When sulfur substituting for silicon at the Σ3 (112)[1-10] symmetric tilt grain boundary in fluorite CoSi2 (substituting on the most compressed Si site, one solute atom per 1.04 nm²) is calculated with r²SCAN (remark: not checked against measurements), the segregation energy relative to a substitutional site in bulk CoSi2 (negative = favorable segregation) is 0.10 eV.

We ran r²SCAN on Cl substituting for Co at the coincidence interface of Si-terminated CoSi2(111) with Ti(0001) (one solute atom per 0.86 nm², matched at 7:12 surface cells, rotated by 10.9°, Ti strained by -2.2% and -2.2%) (remark: not checked against measurements; an idealized interface, with no sites tried inside the Ti; the partner has distorted; a lower, rearranged form isn't counted; the host has moments that may be an artifact; the interface was relaxed in a higher electronic state) and found that its minimum segregation energy over all sites, relative to a substitutional site in bulk CoSi2 (negative if bound) is -0.59 eV.

When Si substituting for Co at the coincidence interface of Si-terminated CoSi2(111) with N-terminated WC-type TaN(0001) (substituting for Co 1.0 Å from the interface plane, one antisite atom per 0.86 nm², matched at 7:12 surface cells, rotated by 10.9°, TaN strained by -2.2% and -2.2%) is calculated with r²SCAN (remark: not checked against measurements; an idealized interface, with no sites tried inside the TaN; a lower structure may exist; the clean interface may be only metastable), the segregation energy relative to a substitutional site in bulk CoSi2 (negative = favorable segregation) is -1.04 eV.

We ran r²SCAN on Cl substituting for Co at the coincidence interface of Si-terminated CoSi2(111) with β-Si3N4(0001) (substituting on the most compressed Co site, one solute atom per 0.49 nm², matched at 4:1 surface cells, rotated by 0°, Si3N4 strained by -1.2% and -1.2%) (remark: not checked against measurements; an idealized interface, with no sites tried inside the Si3N4) and found that its segregation energy relative to a substitutional site in bulk CoSi2 (negative = favorable segregation) is -0.06 eV.

We ran r²SCAN on S substituting for Si at the coincidence interface of Si-terminated CoSi2(111) with N-terminated wurtzite AlN(000-1) (substituting on the most open Si site, one solute atom per 1.10 nm², matched at 9:13 surface cells, rotated by 13.9°, AlN strained by 0.7% and 0.7%) (remark: not checked against measurements; an idealized interface, with no sites tried inside the AlN) and found that its segregation energy relative to a substitutional site in bulk CoSi2 (negative = favorable segregation) is -0.42 eV.

When Co substituting for Si at the coincidence interface of Si-terminated CoSi2(111) with Ru(0001) (substituting on the most compressed Si site, one antisite atom per 0.86 nm², matched at 7:13 surface cells, rotated by 5.2°, Ru strained by 2% and 2%) is calculated with r²SCAN (remark: not checked against measurements; an idealized interface, with no sites tried inside the Ru; the antisite atom relaxes over 1 Å off that site), the segregation energy relative to a substitutional site in bulk CoSi2 (negative = favorable segregation) is 0.41 eV.

We ran RPBE on Co replacing Si at the coincidence interface between Si-terminated CoSi2(111) and Si-terminated 3C-SiC(111) (one antisite atom per 1.10 nm², matched at 9:13 surface cells, rotated by 13.9°, SiC strained by 1.5% and 1.5%) (remark: not checked against measurements; an idealized interface, with no sites tried inside the SiC) and found that its minimum segregation energy over all sites, relative to a substitutional site in bulk CoSi2 (negative if bound) is -0.21 eV.

When Cl substituting for Si at the coincidence interface of Si-terminated CoSi2(111) with bcc Ta(110) (substituting on the most compressed Si site, one solute atom per 1.22 nm², matched at 5:8 surface cells, rotated by 24.7°, Ta strained by 0.5% and -1.5%) is calculated with r²SCAN (remark: not checked against measurements; an idealized interface, with no sites tried inside the Ta), the segregation energy relative to a substitutional site in bulk CoSi2 (negative = favorable segregation) is 0.24 eV.